{"compound": "Ta2NbMo", "space_group": "P4/mmm", "method": "DFT (r2SCAN)", "N(EF) including spin-orbit coupling [per eV per atom]": 1.09}
{"compound": "monoclinic Ba2LaPaAs4", "space_group": "P2/m", "method": "hybrid DFT (HSE06)", "calculated electronic band gap [eV]": 0.5}